First-principles data

r2SCAN meta-GGA gives a Ga atom (bonded to 4 O; to 5 O without the defect; 3.25 Å from the defect) at an O vacancy holding one H (charge +1; as H on metal; the missing O was bonded to 2 In and 2 Ga; nearest metals Ga at 1.8 Å, Ga at 2.2 Å, In at 2.3 Å, In at 2.7 Å and Ga at 3.5 Å) in amorphous In-Ga oxide (In:Ga = 1:2) (remark: such values missed their lab check; a learned potential made the glass; includes a lasting rearrangement of the glass; the sign means little, as η is near 1) a C_Q(⁷¹Ga) of 14.3 MHz and an electric field gradient asymmetry parameter of 0.96.
rev-vdW-DF2 gives O adatom on clean Au(111) (coverage 0.86 per nm²) (remark: the same calculation in r2SCAN+rVV10 missed its lab check; the real surface's reconstruction is left out) an adsorption energy (negative if bound) of -3.39 eV and an adsorption energy E$_{ads}$, with ½ E(O$_2$) as the adsorbate reference of -0.30 eV.
transition-state theory on rev-vdW-DF2//r2SCAN+rVV10 predicts that the reaction O-[C3H9Si]* + Ru(EtCp)2 → O-Ru(EtCp)* + [C3H9Si]EtCp (Ru(EtCp)2 = bis(ethylcyclopentadienyl)ruthenium) at a full inhibitor layer of hexamethyldisilazane (bound by SiMe3(NHSiMe3) + H* → SiC3H9* + SiC3H11N; 2.8 per nm²) on non-crystalline SiO$_2$ with 4.1 surface OH groups per square nanometer (1.45 nm² cell, gas at 10 Pa) (remark: not checked against measurements; from a constrained structure, not a true saddle; one patch of a glass that a learned potential made; the final products' energy is unknown; the slab has a lower form; with estimated vibrations) has a log₁₀ of the net reaction rate per surface site (s⁻¹) at 150 °C, side reactions ignored of -48.2, a log₁₀ of the net reaction rate per surface site (s⁻¹) at 250 °C, side reactions ignored of -39.6 and a log₁₀ of the net reaction rate per surface site (s⁻¹) at 350 °C, side reactions ignored of -33.8.
r2SCAN+rVV10 predicts that wurtzite AlN doped with 16.7% B on the cation sites ((0001) film at -3% biaxial strain, one quasi-random Al40B8N48 cell, single domain) (remark: not checked against measurements; linear only in small strains) has a piezoelectric tensor element e31 of -0.80 C/m2, a piezoelectric tensor element e15 of -0.48 C/m2 and an effective e$_{31}$ of a clamped film of -0.68 C/m2.
r2SCAN+rVV10 predicts that antipolar orthorhombic Pbca Hf$_{0.5}$Zr$_{0.5}$O$_2$ (clamped to the polar phase's (111) plane at 0% biaxial strain, in its own lowest orientation, one quasi-random Hf16Zr16O64 cell) has a volume per cation of 33.35 Å^3 and a mean of the two in-plane normal stresses (positive in tension) of 1.0 GPa.
r2SCAN+rVV10 predicts that the band of the wag of AsH2 bonded to Si (one mode per cell) at the reacting site after the step AsH3(g) → AsH2* + H* (at neighbouring atoms of two dimers in one row (bare Si and bare Ge)) on bare Si(001)-2×1 (2.4 nm² cell) (remark: the product may have lower forms) has a vibrational frequency in the harmonic approximation of 584 1/cm and a harmonic freq. (deuterated, H → D) of 435 1/cm.
a collision-limit estimate on CCSD(T)//PBE0-D3(BJ) gives the gas-phase reaction TiCl3(NMe2) → TiCl2(NMe2) + Cl (remark: not checked against measurements) an upper bound on log10(k∞/s⁻¹) at 200 °C of -27.9, an upper bound on log10(k∞/s⁻¹) at 300 °C of -20.1 and an upper bound on log10(k∞/s⁻¹) at 400 °C of -14.6.
ωB97M-V/C-PCM//B3LYP-D4 predicts that the aqueous cleavage of the Si-O bond of SiH(OH)2-OSiH3 (a cluster model of hydrogen silsesquioxane) by water (helped by H3PO4) (3 further explicit waters, etchant at 1 mol/L, associative path) (remark: this method missed its lab check; the change with temperature is unreliable) has a log10 k (Eyring, per bond, k in s⁻¹, 80 °C, 1 M etchant) of -1.4 and a log10 k (Eyring, per bond, k in s⁻¹, 160 °C, 1 M etchant) of -0.8.
HSE06 hybrid DFT predicts that I_P substitutional impurity in free-standing 2D black phosphorus (phosphorene) (remark: such sites, shapes and spins missed their lab check) has a μ$_{spin}$, net, at charge 0 of 0.0 μ_B, a nearest-neighbor distance of the I atom (to P) in the 0 charge state of 2.46 Å, an atomic charge of I by Bader partitioning, total charge 0 of -0.13 e, a μ$_{spin}$, net, at charge -1 of 1 μ_B, a nearest-neighbor distance of the I atom (to P) in the -1 charge state of 2.75 Å and an atomic charge of I by Bader partitioning, total charge -1 of -0.35 e.
ωB97M-V//ωB97X-D3(BJ) predicts that the gas-phase dissociation Ru(Me-amd)2(CO)⁻ (rearranged) → Ru(Me-amd)(CO)⁻ + Me-amd (Me-amd: N,N'-dimethylacetamidinato) (remark: not checked against measurements) has a ΔE of dissociation at 0 K of 3.48 eV.
rev-vdW-DF2 predicts that CH$_2$ICH adsorbed on the Ru (0001) facet (remark: this method missed its lab check; some starts fell apart, so it may be short-lived) has a formation energy relative to CH$_4$(g), HI(g) and H$_2$(g) of 0.68 eV.
r2SCAN meta-GGA predicts that an H atom (neighbours Zn at 1.63 Å (which has 3 O), Zn at 2.13 Å (3 O), In at 2.16 Å (5 O); nearest O at 2.63 and 2.78 Å) at an O vacancy holding one H (charge 0; as H on metal; the missing O was bonded to 1 In, 1 Ga and 2 Zn; nearest metals Zn at 1.7 Å, In at 2.1 Å, Ga at 2.3 Å, Zn at 2.4 Å and In at 3.4 Å) in amorphous InGaZnO4 (cooled at 270 K/ps) (remark: not checked against measurements; a learned potential made the glass; it may ionize in a larger cell; this form is never the stable one in HSE06) has a ¹H isotropic hyperfine parameter a of 138 MHz, a principal hyperfine parameter A$_{ii}$ of ¹H (smallest in magnitude) of 132 MHz, a middle eigenvalue of the ¹H hyperfine matrix (ordered by magnitude) of 134 MHz and a largest-magnitude principal value of the ¹H hyperfine tensor of 149 MHz.
r2SCAN meta-GGA predicts that a Zn atom (bonded to 4 O; 3.53 Å from the defect) at an O vacancy holding two H (charge +2; as one H on metal and a hydroxyl; the missing O was bonded to 1 In and 2 Zn; nearest metals Zn at 1.9 Å, In at 2.2 Å, Zn at 2.4 Å, In at 3.1 Å and Zn at 3.6 Å) in a-InGaZnO (In:Ga:Zn = 2:1:3) (remark: such values missed their lab check; a learned potential made the glass) has an electric quadrupole interaction constant C_Q(⁶⁷Zn) of 21.7 MHz and an electric field gradient asymmetry parameter of 0.51.
transition-state theory on r2SCAN+rVV10 gives the reaction C3H7Cl2Si* + H2 → C3H8Cl2Si + H* at a full inhibitor layer of trichloro(propyl)silane (bound by Si(nPr)Cl3 + H* → SiC3H7Cl2* + HCl; 2.7 per nm²) on non-crystalline Al$_2$O$_3$ with 7.2 surface OH groups per square nanometer (1.11 nm² cell, gas at 10 Pa) (remark: this method missed its lab check on layers' densities and losses; a higher saddle may lie on the way; one patch of a glass that a learned potential made; other bonds change too; the loss may only thin the layer; the slab has a lower form) a log₁₀ of the net reaction rate per surface site (s⁻¹) at 150 °C, side reactions ignored of -21.6, a log₁₀ of the net reaction rate per surface site (s⁻¹) at 250 °C, side reactions ignored of -17.0, a log₁₀ of the net reaction rate per surface site (s⁻¹) at 350 °C, side reactions ignored of -13.9 and a log₁₀ of the net reaction rate per surface site (s⁻¹) at 450 °C, side reactions ignored of -11.7.
LAK on r2SCAN geometries predicts that a Ga atom (bonded to 5 O; 3.82 Å from the defect) at an O vacancy holding two H (charge +2; as one H on metal and a hydroxyl; the missing O was bonded to 2 Ga and 1 Zn; nearest metals Ga at 1.9 Å, Ga at 2.0 Å, Zn at 2.9 Å, Ga at 3.3 Å and Ga at 3.3 Å) in a-InGaZnO (In:Ga:Zn = 1:3:2) (remark: such values missed their lab check; a learned potential made the glass) has a C_Q(⁷¹Ga) of 25.4 MHz.
transition-state theory with Eckart tunneling on ωB97M-V//ωB97X-D3(BJ) gives the oxidative addition RhH(CO)$_3$(g) + NH$_3$(g) → RhH$_2$(NH$_2$)(CO)$_3$(g) (remark: this method missed its lab check on rates; may be far slower at low pressure) a log10 rate constant (cm3 molecule-1 s-1, 100 °C, high-P limit) of -34.3, a log10 rate constant (cm3 molecule-1 s-1, 200 °C, high-P limit) of -29.8, a log10 rate constant (cm3 molecule-1 s-1, 300 °C, high-P limit) of -26.9 and a log10 rate constant (cm3 molecule-1 s-1, 400 °C, high-P limit) of -24.7.